Calculated properties

When a neutral As atom on Sb's site in bare AlSb(110) surface (surface supercell of 1.61 nm²) is calculated with HSE06-D3(BJ)//r²SCAN+rVV10 (remark: r2SCAN+rVV10 missed its lab check), the energy change on moving the atom from the sixth layer to the top layer is 0.06 eV, the segregation energy, 6th atomic layer → 2nd atomic layer (negative = favourable) is -0.06 eV, the ΔE_seg from layer 6 to layer 3, negative when the atom prefers layer 3 is 0.04 eV and the E_seg(6→4), negative = favourable is 0.00 eV.
When a neutral Mg atom on Al's site in bare AlAs(110) surface (surface supercell of 1.36 nm²) is calculated with HSE06-D3(BJ)//r²SCAN+rVV10 (remark: r2SCAN+rVV10 missed its lab check; its electronic state is in doubt; may include the trapping of the dopant's carrier), the energy change on moving the atom from the sixth layer to the top layer is -0.85 eV, the segregation energy, 6th atomic layer → 2nd atomic layer (negative = favourable) is -0.33 eV, the ΔE_seg from layer 6 to layer 3, negative when the atom prefers layer 3 is -0.06 eV and the E_seg(6→4), negative = favourable is -0.02 eV.
When a neutral B atom on Ga's site in bare GaAs(110) surface (surface supercell of 1.35 nm²) is calculated with rev-vdW-DF2//r²SCAN+rVV10 (remark: r2SCAN+rVV10 missed its lab check), the energy change on moving the atom from the sixth layer to the top layer is 0.02 eV, the segregation energy, 6th atomic layer → 2nd atomic layer (negative = favourable) is -0.07 eV, the ΔE_seg from layer 6 to layer 3, negative when the atom prefers layer 3 is -0.07 eV and the E_seg(6→4), negative = favourable is -0.02 eV.
When a neutral Se atom on As's site in bare GaAs(110) surface (surface supercell of 1.35 nm²) is calculated with rev-vdW-DF2//r²SCAN+rVV10 (remark: r2SCAN+rVV10 missed its lab check; may include the trapping of the dopant's carrier), the energy change on moving the atom from the sixth layer to the top layer is -0.78 eV, the segregation energy, 6th atomic layer → 2nd atomic layer (negative = favourable) is -0.36 eV, the ΔE_seg from layer 6 to layer 3, negative when the atom prefers layer 3 is -0.24 eV and the E_seg(6→4), negative = favourable is -0.18 eV.
When a neutral Se atom on P's site in clean GaP(110) (1.25 nm² cell) is calculated with RPBE//r²SCAN+rVV10 (remark: r2SCAN+rVV10 missed its lab check; may include the trapping of the dopant's carrier), the energy change on moving the atom from the sixth layer to the top layer is -1.02 eV, the segregation energy, 6th atomic layer → 2nd atomic layer (negative = favourable) is -0.39 eV, the ΔE_seg from layer 6 to layer 3, negative when the atom prefers layer 3 is -0.36 eV and the E_seg(6→4), negative = favourable is -0.24 eV.
We ran RPBE//r²SCAN+rVV10 on a neutral S atom on As's site in bare InAs(110) surface (surface supercell of 1.57 nm²) (remark: r2SCAN+rVV10 missed its lab check; may include the trapping of the dopant's carrier) and found that its energy change on moving the atom from the sixth layer to the top layer is -0.32 eV, its segregation energy, 6th atomic layer → 2nd atomic layer (negative = favourable) is -0.07 eV, its ΔE_seg from layer 6 to layer 3, negative when the atom prefers layer 3 is 0.03 eV and its E_seg(6→4), negative = favourable is 0.00 eV.
We ran HSE06-D3(BJ)//r²SCAN+rVV10 on a neutral In atom on Al's site in bare AlSb(110) surface (surface supercell of 1.61 nm²) (remark: r2SCAN+rVV10 missed its lab check) and found that its energy change on moving the atom from the sixth layer to the top layer is -0.30 eV, its segregation energy, 6th atomic layer → 2nd atomic layer (negative = favourable) is -0.01 eV, its ΔE_seg from layer 6 to layer 3, negative when the atom prefers layer 3 is -0.02 eV and its E_seg(6→4), negative = favourable is 0.00 eV.